r2SCAN+rVV10//rev-vdW-DF2 predicts that the splitting of surface-bound N₂H₄ into 2 surface-bound NH₂ fragments on ruthenium(0001) with a pre-existing oxygen coverage of 11.8 atoms per nm² (1.02 nm² cell) (remark: the same calculation in rev-vdW-DF2 missed its lab check on clean surfaces' barriers; the layer rearranges into a higher form than its reference, and a lower one may exist; any barrier to entering the layer is left out) has an apparent activation barrier, referenced to the gas-phase reactant of -0.64 eV.